Simulation summary

compound & functional & remark & excess energy of Ir on a substitutional site over the most favorable Ir configuration there [eV] & relative energy of the substitutional Ir–vacancy pair on Ru sites, referenced to the most stable Ir state there [eV] \\
\hline
Ir diffusion along the symmetric tilt grain boundary of hcp Ru with boundary plane (10-12) and tilt axis [1-210] & RPBE & the same calculation in r2SCAN missed its lab check & 0.00 & 1.43 \\